Simulation summary

Calculations on Fe on Cd's site in HgCd3Te4 (P-43m) (in the growth that favours it most) with r2SCAN+rVV10 with HSE06 band edges yield a charge-state +1 formation energy (EF at the VB maximum) of 0.18 eV, a charge-state 0 formation energy (EF at the VB maximum) of 0.47 eV and a charge-state -1 formation energy (EF at the VB maximum) of 1.81 eV.